| formula | symmetry | case | functional | remark | result | observed |
|---|---|---|---|---|---|---|
| Al4As2S3 | Cmc21 | - | r2SCAN+rVV10 | - | shear modulus 29 GPa; Young's modulus 72 GPa | - |
| NbZn2LaN4 | I-42m, tetragonal | - | an independent-particle absorption spectrum (r2SCAN, shifted to HSE06's gap) | - | calculated height of the onset of absorption above the band gap 1.06 eV; birefringence at 589 nm 0.105; refractive index at 589 nm 2.82 | - |
| Al4Au4Ba3 | Immm, orthorhombic | - | r2SCAN | - | volume 25.9 Å³/atom | - |
| AlReSi | I4mm, tetragonal | temperature: 300 | Boltzmann equation in PET-MAD, on a structure that the potential relaxed and DFT didn't | - | share of the lattice thermal conductivity that is tunnelling between modes at 300 K by the Boltzmann equation in a learned potential 0.36 %; share of the heat-carrying phonons' scattering that is by four-phonon collisions at 300 K by the Boltzmann equation in a learned potential 2.5 %; free path beyond which half of the heat is carried at 300 K by the Boltzmann equation in a learned potential 56.4 nm; lattice thermal conductivity along a at 300 K by the Boltzmann equation in a learned potential 22.41 W/(m K); lattice thermal conductivity along b at 300 K by the Boltzmann equation in a learned potential 22.41 W/(m K); lattice thermal conductivity along c at 300 K by the Boltzmann equation in a learned potential 21.05 W/(m K) | - |
| Al8Ga8Cu7Co | F-43m, cubic | - | r2SCAN | - | redness a* less yellowness b* 13 | - |
| CeBa3Se7 | Imm2, orthorhombic | - | AMSET without the carriers' screening of phonons (r2SCAN's bands fitted to HSE06's, with spin-orbit coupling) | - | mobility of holes at 600 K by AMSET 1 cm²/(V s); peak power factor with holes at 600 K by AMSET 1.5 μW/(cm K²); Seebeck coefficient with 10¹⁹ holes per cm³ at 600 K by AMSET 523 μV/K; peak figure of merit with holes at 600 K for an assumed lattice 0.09; mobility of holes at 600 K by AMSET along the second-best axis 1 cm²/(V s); rate at which polar phonons scatter holes in the pure crystal at 600 K 585.8 per ps | - |
| Ti4SiP3 | P-6m2, hexagonal | - | PBEsol | - | volume 15.3 Å³/atom | - |
| NaSbTe2 | Fd-3m, cubic | - | r2SCAN+rVV10 | - | density 5.37 g/cm³; cohesive energy 2.76 eV/atom | NaSbTe2 (cubic, Fm-3m): density 5.24 g/cm³ (X-ray density, metastable, quenched) |
| Al8Ga4SrO19 | P6_3/mmc, hexagonal | - | r2SCAN | - | energy of formation -2.95 eV/atom | - |
| InBiTe2 | R3m, rhombohedral | - | r2SCAN | - | shear modulus 11 GPa; Young's modulus 28 GPa | - |
| Ga2PbO5 | C2/c, monoclinic | wavelength: 355, thickness: 2000, diameter: 80, bias: 5, gap: HSE06, bands: semilocal, shift: 0.54 | AMSET (on r2SCAN's bands) | with an input set by hand | mobility of electrons in the photodiode 292.4 cm²/(V s); mobility of holes in the photodiode 2.9 cm²/(V s) | - |
| TlYTe4 | P4/nbm | - | r2SCAN+rVV10 | or more | hole mass in the heaviest direction 50 mₑ | - |